First-principles data

Within optB88-vdW//rev-vdW-DF2, cyclo[CCCH2CH2CHCHCHCH2]_ads → cyclo[CCCH2CHCHCHCHCH2]_ads + H_ads at the Al/Ir-terminated IrAl(110) surface (remark: not checked against measurements) is found to have an energy change of the surface reaction, each species adsorbed on its own of -0.45 eV.
Within optB88-vdW//rev-vdW-DF2, HCN* → CH* + N* on Co/Si-terminated CoSi(100) (remark: not checked against measurements) is found to have an energy change of the surface reaction, each species adsorbed on its own of 0.06 eV.
the elementary step CHNH2* + * → NH2* + CH* on Mo(111) was studied in RPBE//rev-vdW-DF2 (remark: not checked against measurements), where its energy change of the surface reaction, each species adsorbed on its own equals -1.16 eV.
the reaction IrO(MeCp)* → Ir(MeCp)* + O* on Ir(111) was studied in r2SCAN+rVV10//rev-vdW-DF2 (remark: this method puts whole depositions too far uphill), where its energy change of the surface reaction, each species adsorbed on its own equals -0.32 eV.